Simulation summary

compound; symmetry; method; remark; result
cubic Mg3N2; Ia-3, cubic; r2SCAN meta-GGA; -; "lattice thermal conductivity along a at 300 K by the Boltzmann equation in r2SCAN 14.47 W/(m K); lattice thermal conductivity along b at 300 K by the Boltzmann equation in r2SCAN 14.47 W/(m K); lattice thermal conductivity along c at 300 K by the Boltzmann equation in r2SCAN 14.47 W/(m K); free path beyond which half of the heat is carried at 300 K by the Boltzmann equation in r2SCAN 68.6 nm; mean lattice thermal conductivity with one isotope of each element at 300 K by the Boltzmann equation in r2SCAN 14.93 W/(m K); share of the heat-carrying phonons' scattering that is by four-phonon collisions at 300 K by the Boltzmann equation in r2SCAN 1.7 %"
orthorhombic Be2SnGeP4; Pmn21, orthorhombic; r2SCAN meta-GGA; -; "lattice thermal conductivity along a at 300 K by the Boltzmann equation in r2SCAN 45.02 W/(m K); lattice thermal conductivity along b at 300 K by the Boltzmann equation in r2SCAN 26.91 W/(m K); lattice thermal conductivity along c at 300 K by the Boltzmann equation in r2SCAN 30.59 W/(m K); free path beyond which half of the heat is carried at 300 K by the Boltzmann equation in r2SCAN 294.1 nm; mean lattice thermal conductivity with one isotope of each element at 300 K by the Boltzmann equation in r2SCAN 40.49 W/(m K); share of the heat-carrying phonons' scattering that is by four-phonon collisions at 300 K by the Boltzmann equation in r2SCAN 4.4 %"
orthorhombic CaDy2Ta2WN6; Pnma, orthorhombic; r2SCAN meta-GGA; "without scattering by electrons; metallic, and in good metals electrons carry most of the heat; the lattice part leaves out scattering by electrons, so may be too high"; "lattice thermal conductivity along a at 300 K by the Boltzmann equation in r2SCAN 10.93 W/(m K); lattice thermal conductivity along b at 300 K by the Boltzmann equation in r2SCAN 5.88 W/(m K); lattice thermal conductivity along c at 300 K by the Boltzmann equation in r2SCAN 6.90 W/(m K); mean lattice thermal conductivity with one isotope of each element at 300 K by the Boltzmann equation in r2SCAN 8.00 W/(m K); lattice thermal conductivity in its best direction at 300 K by the Boltzmann equation in r2SCAN 10.93 W/(m K)"
orthorhombic Re2SeS3; Imm2, orthorhombic; r2SCAN meta-GGA; -; "lattice thermal conductivity along a at 300 K by the Boltzmann equation in r2SCAN 21.88 W/(m K); lattice thermal conductivity along b at 300 K by the Boltzmann equation in r2SCAN 23.87 W/(m K); lattice thermal conductivity along c at 300 K by the Boltzmann equation in r2SCAN 22.90 W/(m K); free path beyond which half of the heat is carried at 300 K by the Boltzmann equation in r2SCAN 173.9 nm; mean lattice thermal conductivity with one isotope of each element at 300 K by the Boltzmann equation in r2SCAN 23.35 W/(m K); share of the heat-carrying phonons' scattering that is by four-phonon collisions at 300 K by the Boltzmann equation in r2SCAN 1.0 %"